Computed values

amorphous InGaZnO4 of low density (5.53 g/cm³), Ga atom (bonded to 4 O; 4.00 Å from the defect) at an O vacancy holding one H (charge +1; as H on metal; the missing O was bonded to 1 Ga and 2 Zn; nearest metals Ga at 1.7 Å, Zn at 2.0 Å, Ga at 3.0 Å, Zn at 3.1 Å and Ga at 3.7 Å) | HSE06 on r2SCAN geometries (remark: such values missed their lab check; a learned potential made the glass) | nuclear quadrupole coupling constant C_Q of ⁷¹Ga 32.7 MHz
a-SiO2 with 4.1 surface OH sites per nm², etch step (*O)Si(OH)3 + H2O(g) + H2O(g) → *OH + H2O(g) + Si(OH)4(g) (H2O breaking the last Si-O back bond, with a second H2O as the proton's relay; once the site has reacted with 2 H2O), at the Si atom initially coordinated to four O atoms at 1.61, 1.61, 1.63 and 1.65 Å, breaking the 1.63 Å bond, 1.45 nm² supercell | HSE06-D3(BJ)//r2SCAN+rVV10 with a CCSD(T) cluster correction (remark: r2SCAN+rVV10 missed its lab check on barriers; a higher saddle may lie on the way; one patch of a glass that a learned potential made; one site of one small amorphous model; the surface is metastable, as it has a lower form) | barrier height ΔE‡ above the adsorbed pre-reaction complex 1.82 eV | transition state energy E_TS referenced to the free reactants 0.53 eV | E(TS) − E(adsorbed products) 1.22 eV | max(E_later − E_earlier) over all pairs of states on the reaction pathway, desorption included 2.05 eV
O-precovered Ru(0001) (0.25 ML, hcp sites, 2×2), C atom (bonded to H, 2 C and Co; one of 9 alike) of intact adsorbed CoCp2, 0.99 nm⁻² coverage | r2SCAN on r2SCAN+rVV10 geometries | ground-state QTAIM charge of C -0.20 e | difference between the highest and lowest initial-state C 1s shifts of like atoms 0.24 eV
gaseous N,N'-diisopropylformamidine (HiPr-fmd), C atom (bonded to 3 H and C; the lower in binding energy of 2 such; one of 2 alike), isolated gas-phase molecule | r2SCAN+rVV10 | d_C-H 1.09 angstrom | internuclear distance of the carbon-carbon bond 1.53 angstrom
monoclinic ZrO2 in P21/c, interstitial Mo, with the pure elements as reservoirs | HSE (remark: a lower state may be missing; a hybrid suits this metal reservoir poorly; not checked against measurements) | formation energy (E_F = E_g/2) 2.63 eV | most stable charge state with the Fermi level at midgap 3 e | ΔE_f(q = +5) with the Fermi energy at the VBM -8.88 eV | ΔE_f(q = +4) with the Fermi energy at the VBM -7.16 eV | ΔE_f(q = +3) with the Fermi energy at the VBM -5.27 eV | ΔE_f(q = +2) with the Fermi energy at the VBM -2.43 eV
ordered In0.75Al0.25As in P-43m, Cr at the In position, atomically ordered alloy, each species in equilibrium with its pure elemental phase | HSE (remark: a hybrid suits this metal reservoir poorly; not checked against measurements) | formation energy (E_F = E_g/2) 1.10 eV | most stable charge state with the Fermi level at midgap 0.00 e | ΔE_f(q = +1) with the Fermi energy at the VBM 1.06 eV | ΔE_f(q = 0) with the Fermi energy at the VBM 1.10 eV | ΔE_f(q = -1) with the Fermi energy at the VBM 1.64 eV
the reaction TiF2* → TiF* + F* on Si-terminated C54-TiSi2(111) | harmonic transition-state theory on rev-vdW-DF2 (remark: this method missed its lab check on barriers) | log10(k_1/s⁻¹), forward step, T = 200 °C 8.4 | log10(k_1/s⁻¹), forward step, T = 300 °C 9.1 | log10(k_1/s⁻¹), forward step, T = 400 °C 9.5 | log10 of the reverse rate coefficient in s⁻¹ per surface site at 300 °C, for unit coverages of the reacting species 9.6
amorphous indium gallium zinc oxide with an atomic ratio of In:Ga:Zn = 5:1:3, O atom (bonded to 1 In and 3 Zn; to 1 In and 2 Zn without the defect; 3.98 Å from the defect) at interstitial H (charge +1; as a hydroxyl; nearest metals Zn at 2.3 Å, In at 2.6 Å, In at 2.7 Å, In at 2.8 Å and In at 2.9 Å) | r²SCAN (remark: not checked against measurements; a learned potential made the glass; without the cell's charged background, about 0.2 eV higher per unit of positive charge; with the core hole its sign may differ) | initial-state ΔBE(O 1s) vs. the O mean in the defect-free film -0.40 eV | ΔE_B(O 1s, initial state) with respect to the same site in the defect-free cell 0.18 eV
the aqueous equilibrium [Ti(OH)4(H2O)2] + C8H6O4 ⇌ [Ti(C8H5O4)(OH)3(H2O)2] + H2O, ligand, in any protonation state: phthalate | ωB97M-V/C-PCM//B3LYP-D4 with no outer waters (remark: not checked against measurements, and ωB97M-V/SMD's mean absolute error on binding constants is 8.1 log units) | common logarithm of the reaction equilibrium constant at 25 °C 5.4
bare Mo(110) surface, reaction Ru(tmm)(CO)3 → C7H5O3Ru* + H* (by C-H scission; Ru(tmm)(CO)3 = tricarbonyl(trimethylenemethane)ruthenium) at a full inhibitor layer of trimethoxy(propyl)silane (bound by Si(nPr)(OMe)3 → SiC5H13O2* + CH2O* + ½ H2; 2.0 per nm²), in-plane cell area 1.54 nm² | r2SCAN+rVV10 (remark: an unconfirmed saddle) | Bader charge of the reacting C atom at the transition state -0.59 e | Bader charge of the reacting H atom at the transition state -0.15 e
alpha-Si3N4 in P31c, Li at the Si position, Wyckoff position 6c, coordinated by 4 N at an average distance of 1.74 Å | r2SCAN with HSE06 band edges (remark: a charge may not be stable; the carriers may be the host's own; the host's gap may be too narrow) | (2+/3+) CTL above the VBM 0.09 eV | (2+/3+) CTL below the CBM 6.04 eV
zinc-blende Si0.5Ge0.5 in F-43m, S at the Si position, chemically ordered alloy, total spin moment of 1 μ_B in the +1 charge state and 0 μ_B in the 0 charge state | DD-r2SCAN + one-dimensional multiphonon theory with HSE06 coupling (remark: from an extrapolated curve; other routes probably dominate; such values missed their lab check badly, and real capture can be far faster) | direct multiphonon electron capture cross-section at 300 K, charge state +1 4.9e-21 cm²
BaPtSn3 in I4mm, r2SCAN structure | r2SCAN + spin-orbit coupling + Boltzmann transport with a constant relaxation time (remark: the same calculation in r2SCAN missed its lab check on Hall coefficients for a constant mean free path) | ordinary low-field Hall coefficient R_H for B ∥ a at 295 K (negative for electrons) 4.05 ×10⁻¹⁰ m³/C | ordinary part of the weak-field Hall coefficient at 295 K for H//c (R_H < 0 if electron-like) 5.74 ×10⁻¹⁰ m³/C | orientationally averaged weak-field ordinary Hall coefficient at 295 K 4.62 ×10⁻¹⁰ m³/C
an S vacancy near the interface of amorphous HfO2 on monolayer WS2, 1.5 Å into the monolayer WS2 from interface 2, at a site bonded to 3 W | HSE06+D3(BJ) (remark: one site in one model) | integrated spin density in charge state -1 1 μ_B | shortest W-W distance across the vacancy in charge state -1 2.99 angstrom | largest Hirshfeld-projected spin on any one atom, an W atom, charge state -1 0.45 μ_B
Al in Fm-3m, Ti-N pair (Ti on Al's site and interstitial N), 108-site supercell | PBEsol on rescaled r2SCAN geometries (remark: not checked against measurements; takes r2SCAN's k-mesh correction, which is too large for this functional; the interaction reaches far, so further shells and periodic images may matter) | binding energy of the lowest-energy configuration found (positive = attractive) 0.143 eV
a free-standing (010) film of 6 cation layers cut from antipolar orthorhombic (Pbca) HfO2, indexed on a 10.0 × 5.2 × 5.0 Å cell, in-plane lattice relaxed, with areas as cut, bare | one-shot HSE06 on r2SCAN+rVV10 orbitals and geometries (remark: not checked against measurements; the k-mesh can miss a band edge) | ionization energy averaged over both surfaces 9.06 eV | E_vac − E_CBM averaged over both faces 3.81 eV | computed bandgap (counting any surface states) 5.25 eV
interstitial H in amorphous In-Ga-Zn oxide (In:Ga:Zn = 2:1:3), 162-atom sample no. 2 | HSE06 (relaxed in HSE06) + transition-state theory with r2SCAN prefactors (remark: a learned potential made the glass; the activation energy is too high, to judge by measurements) | E_a from an Arrhenius fit of the defect diffusivity over 100–400 °C, charge state +1 1.13 eV | lg(D_0 / cm² s⁻¹), charge state +1, Arrhenius fit over 100–400 °C -1.2
O-covered TiN(111) (1 ML O in the sites the next N layer would occupy), 1/3 of the O carrying H, reaction OH* + BuPO3H2 → O2P(OH)Bu* + H2O (BuPO3H2 = butylphosphonic acid), at a gas pressure of 10 Pa, in a 0.93 nm² simulation cell | transition-state theory on optB88-vdW//r2SCAN+rVV10 (remark: r2SCAN+rVV10 missed its lab check on sticking probabilities; from a constrained structure, not a true saddle; with estimated vibrations) | lg(r_net / s⁻¹) per site, competing pathways excluded, T = 150 °C -17.7 | lg(r_net / s⁻¹) per site, competing pathways excluded, T = 250 °C -12.5 | lg(r_net / s⁻¹) per site, competing pathways excluded, T = 350 °C -11.0 | lg(r_net / s⁻¹) per site, competing pathways excluded, T = 450 °C -10.0
polar orthorhombic (Pca21) HfO2 with Y on 6.25% of the cation sites and Nb on 6.25% of the cation sites, (001) film, +2% biaxial strain, one Hf28Y2Nb2O64 SQS | r²SCAN (remark: not checked against measurements) | a 5.363 angstrom | unit-cell dimension along the b axis 5.143 angstrom | unit-cell parameter c 5.021 angstrom
monoclinic P21/c Hf0.5Zr0.5O2 with 18.8% cation-site In doping and 4.69% of O sites vacant for charge compensation, stress-free, Hf13Zr13In6O61 SQS supercell, one configuration | HSE | mean strain-clamped static permittivity, electronic plus ionic 16.9 | smallest principal value of ε_r^S (static) 14.6 | intermediate principal static dielectric constant (strain-clamped) 17.5 | largest principal static dielectric constant at fixed strain 18.5
bare Pt(111) surface, reaction MoO2Br2 → MoO2Br* + Br*, at a gas pressure of 10 Pa, in a 1.07 nm² simulation cell | transition-state theory on r2SCAN+rVV10 (remark: this method missed its lab check on sticking probabilities; its electronic state is in doubt) | decadic logarithm of the reverse reaction rate constant, k in s⁻¹, at 250 °C 0.2
reaction Rh(chd)* → Rh* + chd* on Rh(211), chd: 1,3-cyclohexadiene | rev-vdW-DF2 (remark: this method puts whole depositions too far uphill) | ΔE_r (each adsorbed species calculated separately) -0.05 eV
NH3/β-Ga2O3(010) (clean surface), 0.73 intact molecules per nm² | r2SCAN+rVV10 (remark: the surface is metastable, as it has a lower form) | net charge of the adsorbed species by Bader partitioning 0.15 e | adsorption-induced change in vacuum level, ΔE_vac -0.71 eV
Si, vanadium at an interstitial site | r2SCAN with HSE06 band edges (remark: a lower state may be missing) | E_ZPL (electron capture, initial charge +2) 0.71 eV | reorganization energy for electron capture by the q = +2 defect 0.03 eV | emission bandwidth at 300 K for electron capture by a center of charge +2 0.09 eV